Computed values

| Compound | Symmetry | Case | Functional | Result |
|---|---|---|---|---|
| Lu3TeS2 | P-3m1 | - | r2SCAN | mass density 9.107 g/cm^3; avg. NN distance r_NN 2.727 angstrom; lattice constant a 3.938 angstrom; lattice parameter c 9.729 angstrom; average nearest-neighbor distance at the 6-coordinate Lu site 2.802 angstrom |
| In2Ga2PSbAsN | #6 | - | r2SCAN | mass density 5.582 g/cm^3; avg. NN distance r_NN 2.300 angstrom; lattice constant a 5.636 angstrom; b-axis length 4.047 angstrom; lattice parameter c 7.964 angstrom; β (conventional cell) 90.45 ° |
| zirconium monogermanide | #63 | - | r2SCAN | mass density 7.253 g/cm^3; avg. NN distance r_NN 2.683 angstrom; lattice constant a 3.828 angstrom; b-axis length 10.14 angstrom; lattice parameter c 3.865 angstrom; average nearest-neighbor distance at the 9-coordinate Ge site 2.793 angstrom |
| NaHTe | #5 | - | PBEsol | mass density 2.747 g/cm^3; avg. NN distance r_NN 2.170 angstrom; lattice constant a 6.682 angstrom; b-axis length 6.737 angstrom; lattice parameter c 8.146 angstrom; β (conventional cell) 91.34 ° |
| rubidium hexafluoroplatinate(IV) | #225 | - | PBEsol | mass density 5.030 g/cm^3; avg. NN distance r_NN 2.191 angstrom; lattice constant a 8.590 angstrom; mean first-shell distance at the F site 1.947 angstrom |
| K2MgSnSe4 | #82 | - | r2SCAN | mass density 3.505 g/cm^3; avg. NN distance r_NN 2.738 angstrom; lattice constant a 7.560 angstrom; lattice parameter c 8.906 angstrom; average nearest-neighbor distance at the 4-coordinate K site 3.325 angstrom |
| CaPbSO6 | P312 | - | HSE06 | mass density 5.614 g/cm^3; avg. NN distance r_NN 1.808 angstrom; lattice constant a 5.110 angstrom; lattice parameter c 4.909 angstrom; average nearest-neighbor distance at the 6-coordinate Ca site 2.412 angstrom |
| ordered Sr2SnSi0.5Ge1.5 | #8 | - | r2SCAN | mass density 4.950 g/cm^3; avg. NN distance r_NN 2.864 angstrom; lattice constant a 7.976 angstrom; b-axis length 9.366 angstrom; lattice parameter c 7.744 angstrom; β (conventional cell) 104.8 ° |
| Zn4CuGaAs | #123 | - | r2SCAN | mass density 7.064 g/cm^3; avg. NN distance r_NN 2.668 angstrom; average nearest-neighbor distance at the 11-coordinate Zn site 2.787 angstrom |
| half-Heusler TiIrAs | - | biaxially strained by -0.5% in the (001) plane | r2SCAN | mass density 10.20 g/cm^3; avg. NN distance r_NN 2.554 angstrom; shortest As nearest-neighbour distance 2.554 angstrom; longest As–neighbour distance in the first coordination sphere 2.554 angstrom; ε_⊥ (normal to the (001) plane) 0.598 % |
| MgSc2N | #166 | - | r2SCAN | mass density 3.010 g/cm^3; avg. NN distance r_NN 2.473 angstrom; lattice constant a 3.227 angstrom; lattice parameter c 23.53 angstrom; average nearest-neighbor distance at the 6-coordinate N site 2.222 angstrom |
| Nb4ZnGeC2 | #187 | - | r2SCAN | mass density 7.659 g/cm^3; avg. NN distance r_NN 2.336 angstrom; lattice constant a 3.204 angstrom; lattice parameter c 13.02 angstrom; average nearest-neighbor distance at the 12-coordinate Zn site 3.027 angstrom |